DFT results

Ti-doped rutile GeO2 (P42/mnm) with 4.17% of the Ge sites substituted (1.5×10²¹ cm⁻³), without spin-orbit coupling, periodic arrangement of neutral dopant atoms, undoped bulk r2SCAN cell dimensions; r2SCAN meta-GGA (remark: not checked against measurements); mean position of the second-lowest Ti d resonance in the conduction band with respect to the valence band top: 3.35 eV; bottom of the second-lowest Ti d level in the conduction band above the valence band edge: 3.24 eV; top of the second-lowest Ti d-derived conduction-band level, measured from the valence band maximum: 3.45 eV; filling fraction of the second-lowest-lying Ti d state in the conduction band: 0.0 %; Ti character of the second-lowest Ti d resonance in the conduction band: 81 %
InGaZnO4 (R3m) with Ti on 4% of the Zn sites (4.9×10²⁰ cm⁻³), crystal with Ga and Zn in separate layers, periodic array of neutral dopants, at the undoped r2SCAN lattice, no spin-orbit coupling; LAK on r²SCAN geometries (remark: not checked against measurements); mean position of the second-lowest Ti d resonance in the conduction band with respect to the valence band top: 4.58 eV; bottom of the second-lowest Ti d level in the conduction band above the valence band edge: 4.44 eV; top of the second-lowest Ti d-derived conduction-band level, measured from the valence band maximum: 4.71 eV; filling fraction of the second-lowest-lying Ti d state in the conduction band: 0.0 %; Ti character of the second-lowest Ti d resonance in the conduction band: 50 %
Ge (Fd-3m) with Ti on 3.12% of the Ge sites (1.4×10²¹ cm⁻³), periodic array of neutral dopants, at the undoped r2SCAN lattice, no spin-orbit coupling, conduction band edge taken at L; HSE06 on r²SCAN geometries (remark: not checked against measurements); mean position of the second-lowest Ti d resonance in the conduction band with respect to the valence band top: 3.12 eV; bottom of the second-lowest Ti d level in the conduction band above the valence band edge: 3.06 eV; top of the second-lowest Ti d-derived conduction-band level, measured from the valence band maximum: 3.19 eV; filling fraction of the second-lowest-lying Ti d state in the conduction band: 0.0 %; Ti character of the second-lowest Ti d resonance in the conduction band: 40 %